First-principles data

When the recoil ejection of SiH3 from the surface of Si(110), with one H on each top Si atom, then modified (added H: 4.8 per nm²) (kick along the outward normal to the group SiH3 as a whole, which has 1 Si-Si bond to the surface and whose Si lies 0.97 Å below the highest atom, 1.25 nm² cell at 0 K) is calculated with r2SCAN molecular dynamics (remark: this method missed its lab check on differences between elements' cohesive energies; the threshold for a recoil of one of its atoms alone could be quite different), the E_th for recoil ejection is 3.98 eV and the threshold recoil energy normalized to the frozen-atom removal energy is 1.38.
When the recoil ejection of F from the surface of fluorinated monoclinic ZrO2(001), with 7.5 bridging F per nm² (kick along the outward normal to the F atom, which has 2 F-Zr bonds to the surface and is outermost, 1.07 nm² cell at 0 K) is calculated with r2SCAN molecular dynamics (remark: not checked against measurements; the fragment may still share charge with the slab where its flight was stopped), the E_th for recoil ejection is 8.03 eV and the threshold recoil energy normalized to the frozen-atom removal energy is 1.14.
We ran r2SCAN molecular dynamics on the recoil ejection of GeH from the surface of dimerized Si₀.₅Ge₀.₅(100) (2×1) with one H adsorbed on every dimer atom (kick 25° from the outward normal at a random open azimuth to the group GeH as a whole, which has 2 Ge-Ge and 1 Ge-Si bonds to the surface and whose Ge lies 1.45 Å below the highest atom, 1.22 nm² cell at 0 K) (remark: not checked against measurements) and found that its E_th for recoil ejection is 8.10 eV and its threshold recoil energy normalized to the frozen-atom removal energy is 1.34.
When the recoil ejection of CuF from the surface of surface obtained by adding 1.5 F atoms per nm² to bare Cu(111) (kick along the outward normal to the group CuF as a whole with ligands that it shared with its neighbours, which has 9 Cu-Cu and 2 F-Cu bonds to the surface and whose Cu lies 1.40 Å below the highest atom, 0.66 nm² cell at 0 K) is calculated with r2SCAN molecular dynamics (remark: this method missed its lab check on differences between elements' cohesive energies; may be off, as the trajectory didn't conserve energy well; the threshold for a recoil of one of its atoms alone could be quite different), the E_th for recoil ejection is 5.16 eV and the threshold recoil energy normalized to the frozen-atom removal energy is 0.99.
We ran r2SCAN molecular dynamics on the recoil ejection of O from the surface of rearranged form of bare monoclinic HfO2(001) (kick along the outward normal to the O atom, which has 2 O-Hf bonds to the surface and is outermost, 1.06 nm² cell at 0 K) (remark: not checked against measurements) and found that its E_th for recoil ejection is 10.2 eV and its threshold recoil energy normalized to the frozen-atom removal energy is 1.05.
We ran r2SCAN molecular dynamics on the recoil ejection of S from the surface of MoS₂ in the monolayer limit (kick 25° from the outward normal at a random open azimuth to the S atom, which has 3 S-Mo bonds to the surface and is outermost, 1.40 nm² cell at 0 K) (remark: not checked against measurements) and found that its E_th for recoil ejection is 6.66 eV and its threshold recoil energy normalized to the frozen-atom removal energy is 1.10.
When the recoil ejection of N from the surface of OH/NH-terminated β-Si₃N₄(0001) (6.0 and 6.0 nm⁻², respectively) (momentum imparted along the outward normal to N lying 1.18 Å below the uppermost atom and held to the surface by 3 N-Si bonds, 1.50 nm² surface cell at 0 K) is calculated with r2SCAN molecular dynamics (remark: not checked against measurements), the E_th for recoil ejection is 13.8 eV and the threshold recoil energy normalized to the frozen-atom removal energy is 1.18.
When the recoil ejection of CH3 from the surface of α-cristobalite SiO2(101) with 4.9 Si-CH3 per nm² (surface-normal impulse toward the vacuum on all of CH₃, linked to the slab by 1 C–Si bond, its C located 0.70 Å below the uppermost atom, 1.63 nm² cell at 0 K) is calculated with r2SCAN molecular dynamics (remark: not checked against measurements; the threshold for a recoil of one of its atoms alone could be quite different), the E_th for recoil ejection is 4.69 eV and the threshold recoil energy normalized to the frozen-atom removal energy is 1.04.
When the recoil ejection of TiF from the surface of initially bare TiN(100), then modified (added F: 5.6 per nm²) (kick along the outward normal to the group TiF as a whole, which has 5 Ti-N bonds to the surface and whose Ti lies 1.79 Å below the highest atom, 0.71 nm² cell at 0 K) is calculated with r2SCAN molecular dynamics (remark: not checked against measurements; the threshold for a recoil of one of its atoms alone could be quite different), the E_th for recoil ejection is 8.55 eV and the threshold recoil energy normalized to the frozen-atom removal energy is 1.04.
When the recoil ejection of N from the surface of bare AlN(101̄0) surface (kick 50° from the outward normal at a random open azimuth to the N atom, which has 3 N-Al bonds to the surface and is outermost, 0.93 nm² cell at 0 K) is calculated with r2SCAN molecular dynamics (remark: not checked against measurements), the E_th for recoil ejection is 10.3 eV and the threshold recoil energy normalized to the frozen-atom removal energy is 1.15.
When the recoil ejection of Re from the surface of pristine Re(0001) (kick along the outward normal to the Re atom, which has 9 Re-Re bonds to the surface and is outermost, 0.79 nm² cell at 0 K) is calculated with r2SCAN molecular dynamics (remark: this method missed its lab check on differences between elements' cohesive energies), the E_th for recoil ejection is 11.0 eV and the threshold recoil energy normalized to the frozen-atom removal energy is 1.06.
We ran r2SCAN molecular dynamics on the recoil ejection of OH from the surface of amorphous Si2N2O with 1.7 NH2, 3.4 OH and 3.4 NH per nm² (kick along the outward normal to the group OH as a whole, which has 1 O-Si bond to the surface and whose O lies 1.02 Å below the highest atom, 1.18 nm² cell at 0 K) (remark: not checked against measurements; a learned potential made the glass; the threshold for a recoil of one of its atoms alone could be quite different) and found that its E_th for recoil ejection is 7.38 eV and its threshold recoil energy normalized to the frozen-atom removal energy is 1.23.